formula, symmetry, functional, vibrational free energy (50 K) [meV/atom], vibrational free energy (100 K) [meV/atom], vibrational free energy (200 K) [meV/atom], vibrational free energy (298 K) [meV/atom], vibrational free energy (600 K) [meV/atom], vibrational free energy (1000 K) [meV/atom]
LaBiV2O8, I-4m2, DFT-r2SCAN, 65, 63, 50, 30, -68, -254
LiYSiO4, P21/c, DFT-r2SCAN, 83, 82, 75, 63, -9, -157
ZnGaAlSe4, I-4, DFT-r2SCAN, 32, 28, 9, -22, -156, -394
Mg2Ga2Se2S3, P-3m1, r2SCAN+rVV10, 38, 35, 20, -6, -126, -345
Sr2LaMoO6, P21/c, r2SCAN+U, 52, 49, 36, 15, -91, -287
In4Se3S2, C2/m, r2SCAN+rVV10, 24, 18, -6, -42, -196, -459
YCr(BO3)2, R-3, r2SCAN+U, 100, 99, 94, 82, 17, -120
La(SeO3)F, P21/m, DFT-r2SCAN, 54, 51, 35, 10, -104, -311
C6H6LiNO4, P21/c, r2SCAN+rVV10, 190, 189, 184, 174, 125, 20
Mg4ZrN4, P-1, DFT-r2SCAN, 70, 69, 62, 49, -28, -186
gallium monosulfide, P-6m2, r2SCAN+rVV10, 41, 38, 22, -3, -121, -336
CuRuF7, Imma, DFT-r2SCAN, 55, 52, 37, 14, -93, -293
Rb4MgF6, R-3c, DFT-r2SCAN, 34, 30, 11, -19, -152, -387
Sr2TaVO6, I4/m, r2SCAN+U, 60, 59, 48, 29, -65, -246
TaSbO5, C2/c, DFT-r2SCAN, 74, 73, 64, 49, -33, -195
WMo3Te2Se6, P3m1, r2SCAN+rVV10, 35, 31, 15, -12, -138, -363
Er2Be2GeO7, P-421m, DFT-r2SCAN, 83, 82, 75, 61, -14, -166
karrooite (MgTi2O5), Cmcm, DFT-r2SCAN, 74, 74, 67, 54, -20, -173
Ta2Sb2S7, Imm2, r2SCAN+rVV10, 40, 37, 20, -5, -126, -344
Ba3B6O11(OH)2, Pc, DFT-r2SCAN, 123, 121, 114, 101, 36, -98
Ba2LuInSe5, Cmc21, r2SCAN+rVV10, 21, 14, -13, -51, -213, -488
yttrium disilicide, C2/m, DFT-r2SCAN, 44, 42, 30, 8, -101, -303
Ba(OH)Br·2H2O, P4/nmm, r2SCAN+rVV10, 175, 173, 163, 147, 72, -69
Mg6ZnCoO8, P4/mmm, r2SCAN+U, 69, 68, 63, 50, -24, -178